Relaxed structures from a DFT study of Al(CH3CH(CH2)CH3)3 adsorbed on Al/Ni-terminated NiAl(110) precovered with 3.0 (EtCp) per nm²

They can include metastable forms and reference structures, such as a clean host or a free molecule. Learned potentials proposed many of the starting structures, and made any amorphous part.

A slab (Al57C47H72Ni56), relaxed in rev-vdW-DF2 with the first 56 atoms held:
232
Lattice="14.112 0 0 -4.704 11.6418 0 0 0 30" pbc="T T F"
Ni 0 0 6
Ni 7.056 0 6
Al 4.704 0.832 6
Al 11.76 0.832 6
Ni 2.352 1.663 6
Ni 9.408 1.663 6
Al 0 2.495 6
Al 7.056 2.495 6
Ni 4.704 3.326 6
Ni 11.76 3.326 6
Al 2.352 4.158 6
Al 9.408 4.158 6
Ni 0 4.989 6
Ni 7.056 4.989 6
Al -2.352 5.821 6
Al 4.704 5.821 6
Ni 2.352 6.652 6
Ni 9.408 6.652 6
Al 0 7.484 6
Al 7.056 7.484 6
Ni -2.352 8.316 6
Ni 4.704 8.316 6
Al 2.352 9.147 6
Al 9.408 9.147 6
Ni 0 9.979 6
Ni 7.056 9.979 6
Al -2.352 10.81 6
Al 4.704 10.81 6
Ni 3.528 0 8.037
Ni 10.584 0 8.037
Al 1.176 0.832 8.037
Al 8.232 0.832 8.037
Ni 5.88 1.663 8.037
Ni 12.936 1.663 8.037
Al 3.528 2.495 8.037
Al 10.584 2.495 8.037
Ni 1.176 3.326 8.037
Ni 8.232 3.326 8.037
Al -1.176 4.158 8.037
Al 5.88 4.158 8.037
Ni 3.528 4.989 8.037
Ni 10.584 4.989 8.037
Al 1.176 5.821 8.037
Al 8.232 5.821 8.037
Ni -1.176 6.652 8.037
Ni 5.88 6.652 8.037
Al 3.528 7.484 8.037
Al 10.584 7.484 8.037
Ni 1.176 8.316 8.037
Ni 8.232 8.316 8.037
Al -1.176 9.147 8.037
Al 5.88 9.147 8.037
Ni -3.528 9.979 8.037
Ni 3.528 9.979 8.037
Al 1.176 10.81 8.037
Al 8.232 10.81 8.037
Al 4.701 0.824 10.001
Ni 2.332 1.641 10.025
Al 0.038 2.514 10.05
Al 7.052 2.458 10.029
Ni 4.735 3.343 10.049
Ni 0.054 5.018 10.017
Al 4.722 5.808 10.047
Ni 2.382 6.624 10.037
Al 0.037 7.519 10.044
Ni 4.686 8.286 10.014
Ni 0.037 10.002 10.029
Al 11.737 0.832 10.095
Ni 9.394 1.658 10.065
Ni 11.746 3.329 10.11
Al 2.359 4.134 10.104
Al 9.423 4.176 10.066
Ni 7.027 4.958 10.062
Al -2.339 5.834 10.067
Ni 9.403 6.679 10.128
Al 7.032 7.46 10.072
Ni -2.356 8.329 10.134
Al 2.348 9.136 10.051
Al 9.4 9.156 10.128
Al -2.355 10.792 10.082
Al 4.671 10.79 10.058
Ni 2.318 11.586 10.055
Ni 9.402 11.631 10.119
Ni 7.07 9.98 10.158
Ni 5.848 1.564 11.938
Ni 13.014 1.754 11.944
Ni 8.207 3.293 11.933
Ni 3.634 0.009 11.954
Al 3.55 2.44 12.003
Al -1.08 4.195 11.994
Ni 3.603 5.004 12.034
Ni -1.044 6.723 11.973
Ni 5.728 11.598 12.021
Al 1.239 0.819 12.144
Al 8.152 0.82 12.121
Ni 10.607 5.018 12.089
Al 8.203 5.74 12.096
Al 1.238 5.861 12.095
Ni 5.852 6.553 12.09
Al 3.511 7.511 12.059
Ni 8.109 8.252 12.068
Ni 1.248 8.372 12.056
Al 5.785 9.118 12.064
Al -1.058 9.198 12.118
Ni -3.434 9.929 12.146
Ni 3.413 9.926 12.081
Al 10.536 2.491 12.175
Ni 1.203 3.322 12.225
Al 5.918 4.003 12.224
Al 10.636 7.434 12.185
Al 8.19 10.91 12.204
Al 1.157 10.83 12.778
H 11.2 4.576 13.727
H 3.609 5.23 13.814
H 6.022 11.513 13.779
C 10.427 0.956 13.923
C 4.735 5.066 13.87
C 8.915 8.09 13.947
C 10.226 8.802 13.949
H 12.555 1.738 13.958
H -0.855 6.32 13.986
C 7.885 9.069 14.026
C 11.077 5.638 14.107
C 9.935 10.217 14.05
C 11.488 1.934 14.178
C 8.469 10.42 14.219
C 1.392 3.242 14.302
H 2.13 4.054 14.264
H 5.148 7.227 14.346
C 5.504 6.198 14.392
H 8.825 7.094 14.37
H 6.901 8.843 14.448
H 2.863 1.526 14.459
H 4.799 2.905 14.533
C -1.821 6.335 14.514
H -3.032 8.382 14.494
Al 2.562 9.14 14.541
C 5.225 3.905 14.593
H -3.491 10.901 14.552
H 4.049 0.303 14.671
H 6.52 0.378 14.794
C 1.944 1.98 14.816
C 9.383 1.266 14.858
C 1.264 11.069 14.926
H 8.457 0.707 14.964
H -1.064 9.506 15.012
C 0.279 3.537 15.204
H -0.31 4.452 15.172
C 10.197 5.711 15.249
H 0.478 7.744 15.154
C 11.069 2.741 15.255
H 9.243 5.188 15.291
H 4.767 10.462 15.312
C 6.339 5.73 15.432
H 1.891 5.781 15.353
H 13.147 0.485 15.545
C 6.182 4.331 15.515
C 8.062 11.1 15.525
C -0.127 11.42 15.486
H 4.845 8.735 15.564
H 6.965 11.165 15.599
C 9.785 2.331 15.675
H 11.656 3.531 15.712
C 1.449 7.865 15.66
C 4.181 9.611 15.691
C -2.025 6.872 15.774
H 1.804 10.602 15.775
C 1.228 1.592 15.921
C -0.97 10.207 15.857
C 0.204 2.573 16.188
H 6.667 3.676 16.233
C 1.889 6.492 16.203
H 4.043 6.919 16.217
H -1.983 10.511 16.164
C 10.802 6.455 16.256
H 8.095 6.695 16.25
H -1.312 7.466 16.335
H 5.317 1.606 16.446
H 6.612 7.614 16.372
H 1.422 0.713 16.535
C 7.019 6.593 16.453
H 1.237 8.509 16.539
H 8.67 3.895 16.617
C 4.709 0.721 16.69
H -0.523 9.655 16.699
H 9.69 10.266 16.743
C 3.275 6.458 16.843
H 8.19 9.317 16.795
C 8.591 10.341 16.752
C 9.043 2.888 16.856
H -0.102 5.814 16.879
H 7.584 0.096 17.044
H 3.726 1.077 17.035
H 8.154 2.268 17.048
H 3.582 5.417 17.039
C 3.918 9.797 17.215
H 12.605 1.86 17.276
C 0.913 5.96 17.264
H 9.313 0.192 17.432
C -0.669 2.57 17.408
H 5.197 0.199 17.53
H -1.133 3.564 17.516
H 3.016 9.225 17.501
C 10.282 6.753 17.634
H 9.738 7.718 17.629
C 3.689 11.257 17.608
H 1.264 4.996 17.666
H 8.296 10.855 17.68
H 3.261 6.988 17.81
H 6.007 9.798 17.821
H 9.54 5.991 17.915
C 6.832 6.082 17.887
H 5.235 8.196 17.923
H 10.722 3.695 17.992
H 7.325 5.109 18.034
C 9.887 2.993 18.131
H 5.767 5.951 18.126
H 0.858 6.678 18.102
C 5.073 9.269 18.072
H 10.31 2.018 18.416
H -2.028 7.631 18.519
H 7.265 6.787 18.611
H 0.497 1.198 18.656
C 0.082 2.217 18.696
H -2.166 5.876 18.749
C -2.74 6.815 18.709
H 3.439 11.336 18.679
H 0.918 2.91 18.872
H 9.277 3.358 18.971
H 4.874 9.432 19.145
H -0.592 2.266 19.564
H 10.928 6.986 19.701
